First-principles data

| compound | symmetry | case | theory | remark | only stable charge state [e] |
|---|---|---|---|---|---|
| monoclinic BiSbTe3 | P2/m | point defect Er_Bi, ordered alloy | r2SCAN+rVV10 with HSE06 band edges | this method missed its lab check | 0.00 |
| rock-salt lead selenide | Fm-3m | point defect Mg_Pb | r2SCAN+rVV10 with HSE06 band edges | this method missed its lab check | 0.00 |